Calculated properties

With HSE06, we obtain for KCo2O4H [P-3m1] a theoretical minimum vertical gap between the valence and conduction bands of 4.19 eV.